Computed values

With PBEsol, we obtain for wolframite InTaO4 (P2/c) (+1% biaxial strain in the (001) plane) a mean electron effective mass of 1.00 m_e. Calculations on Cs2KCoF6 (Fm-3m) with MN15-L yield a largest spin moment on one atom of 0.001 μB. Calculations on Fe3GaTl2 (P4/mmm) with LDA yield a longitudinal speed of sound in a polycrystal of 3.607 km/s, a transverse speed of sound in a polycrystal of 1.697 km/s and an elastic Debye temperature of 232.1 K. With revTPSS, we obtain for Ti4Ru2NiAl9 (P4mm, no. 99) (remark: doubtful: it includes the strain energy of another functional's geometry) a formation energy of -0.4 eV/atom. With EAM (force field), we obtain for Co3Pt5 (P4/mmm, no. 123) a lowest optical phonon at the zone centre (negative if imaginary) of 49.10 cm⁻¹. With PET-MAD-S 1.6 (machine-learned potential), we obtain for TlInF6 (R-3, no. 148) a bulk modulus of 28 GPa. Calculations on Nb4W5 (I4/mmm) (+2.4% uniaxial strain along [110]) with PBEsol yield a density of states within about 0.2 eV of the Fermi level of 0.567 states/eV per atom, an energy relative to the unstrained cell of 6.705 meV/atom and a uniaxial stress, positive in tension of 5.235 GPa. Calculations on Mn2CoS2O4 (Cm, no. 8) (+1.6% strain along [010], no Poisson relaxation) with HISS yield a computed band gap of 0.0 eV. Calculations on KNbS2 (P-6m2) with PET-OMat-S (machine-learned potential) yield a bulk modulus of 73 GPa. Calculations on Ta2Ni5Pd5 (Pmmm, no. 47) (-2% [010] uniaxial strain) with r2SCAN yield a longest distance from Ta to its first shell of neighbours of 2.690 Å and a mean transverse strain of 0.779 %. With MVS, we obtain for Rb2Na2Au2SbP (Pm, no. 6) a computed band gap of 0.9 eV. With HSE06, we obtain for Ba2MgAgAl4 (C2/m) (-0.8% uniaxial strain along [010]) a computed band gap of 0.0 eV. Calculations on HfCuSi (P6_3/mmc, no. 194) with r2SCAN yield a computed band gap of 0.0 eV. With r2SCAN, we obtain for In4PAsSb2 (Aem2) (at 2 GPa) a volume of 30 Å³/atom. Calculations on WTiMo2O8 (Cm, no. 8) with TM (remark: doubtful: it includes the strain energy of another functional's geometry) yield a formation energy of -2.1 eV/atom. Calculations on MgLi2SiS4 (Aem2) with LDA yield a reflectance at 589 nm of 17.41 %, a refractive index at 589 nm of 2.422, an extinction coefficient at 589 nm of 0.139, a refractive index at 193 nm of 2.166 and an extinction coefficient at 193 nm of 1.446.